Computed values

Within DFT-r2SCAN, monoclinic Hf2Mn (space group #12) is found to have a Hf-projected spin moment magnitude from a calculation with spin-orbit coupling of 0.18 μ_B and a Mn-projected spin moment magnitude from a calculation with spin-orbit coupling of 3.53 μ_B.
monoclinic Pd2AgGa8 (space group #12) was studied in DFT-r2SCAN, where its ε_2 at 0.5 eV excluding the intraband (Drude) term equals 90, its ε_2 at 0.75 eV excluding the intraband (Drude) term equals 89, its ε_2 at 1 eV excluding the intraband (Drude) term equals 70, its ε_2 at 1.25 eV excluding the intraband (Drude) term equals 56, its ε_2 at 1.5 eV excluding the intraband (Drude) term equals 47 and its ε_2 at 2 eV excluding the intraband (Drude) term equals 33.
EuPdCuP2 (space group I-4m2) was studied in DFT-r2SCAN, where its closest P–P contact distance equals 2.27 angstrom, its shortest Cu–P distance equals 2.44 angstrom, its shortest Pd–P distance equals 2.44 angstrom and its shortest Eu–P distance equals 3.10 angstrom.
MgGa5Al (space group P4/mmm) was studied in DFT-r2SCAN, where its shortest Ga–Al distance equals 2.70 angstrom and its shortest Mg–Ga distance equals 2.86 angstrom.